Calculated properties

GGA-PBEsol predicts that RbNa2Au3BiSb (space group R3m) has a formation energy of -0.35 eV/atom. r²SCAN gives Ti6Mn5Al (space group Immm) (remark: doubtful: it includes the strain energy of another functional's geometry) a formation energy of -0.13 eV/atom. HSE gives CaCu2O3 (space group Cmmm) (remark: doubtful: it includes the strain energy of another functional's geometry) a formation energy of -1.27 eV/atom. GGA-PBEsol predicts that Ni8Ga (space group I4/mmm) has a formation energy of -0.13 eV/atom.